Calculated properties

[HSE06 on r2SCAN geometries] low-density a-InGaZnO₄ (ρ = 5.24 g/cm³), H atom (neighbours Zn at 1.57 Å (which has 2 O), In at 2.08 Å (4 O); nearest O at 2.75 and 2.81 Å) at an O vacancy with one H 3.8 Å away (charge 0; as H on metal; the missing O was bonded to 1 In and 2 Zn; the metals nearest to the vacant site are Zn at 1.8 Å, In at 1.9 Å, Zn at 2.1 Å, Zn at 2.5 Å and Zn at 3.2 Å) (remark: not checked against measurements; a learned potential made the glass; this form is never the stable one in HSE06): ¹H isotropic hyperfine coupling constant = 3.9 MHz, A_min(¹H) (hyperfine principal value of smallest magnitude) = 3.0 MHz, ¹H A-tensor principal value (middle by absolute value) = 3.4 MHz, largest-magnitude principal value of the ¹H hyperfine tensor = 5.2 MHz